ordered Ba0.5Sr0.5CuO2 in Amm2, No. 38
functional: DFT (PBE)
density of states within about 0.2 eV of the Fermi level: 0.182 states/eV per atom

NbW2CN2 in P-6m2, No. 187, -0.8% biaxial strain in the (0001) plane
functional: SCAN
density of states within about 0.2 eV of the Fermi level: 0.276 states/eV per atom

Zr5Al2C3 in R-3m, No. 166, +3% uniaxial strain along [11-20], other dimensions held
functional: DFT (PBEsol)
density of states within about 0.2 eV of the Fermi level: 0.297 states/eV per atom
energy relative to the unstrained cell: 13.05 meV/atom
uniaxial stress, positive in tension: 8.361 GPa

Heusler Co2MnGa in Fm-3m, No. 225
functional: DFT (PBE)
density of states within about 0.2 eV of the Fermi level: 0.588 states/eV per atom
mean Fermi velocity: 1.923 10⁵ m/s
spin polarisation near the Fermi level: 67.91 %
largest spin moment on one atom: 2.743 μB
experimental value: ordered moment = 3 μB (L21, for Mn)